DFT results

Hg2ZnTe3 (Imm2, no. 44) | PET-OMat-S (machine-learned potential) | formation energy -0.3 eV per atom
TlBiSeTe (R3m, no. 160) | PBE+D3(BJ) (remark: doubtful: it includes the strain energy of another functional's geometry) | formation energy -0.4 eV per atom